First-principles data

[HSE06 on r2SCAN+rVV10 geometries] yttrium replacing hafnium paired with a vacancy of oxygen at the 180-degree domain wall on (100) in polar orthorhombic (Pca21) HfO2, tetragonal distortion reversed and polar layers not offset, charge +1, defect at fractional (0, 0, 0) and (-0.25, -0.25, -0.25) of the non-polar parent cell, 3-coordinate O site, one defect per 51 Å² of wall, wall migrating with O moving across the cation plane (remark: not checked against measurements): DW migration barrier, defect-free, same wall area = 0.097 eV
[HSE06 on r2SCAN+rVV10 geometries] wurtzite ZnO with Ce replacing Zn at the 180° domain wall on (21-30), kinked IDB*, kink spacing 2½ cells, migrating by kink motion, charge state +2, one defect per 89 Å² of wall (remark: not checked against measurements): DW migration barrier, defect-free, same wall area = 0.486 eV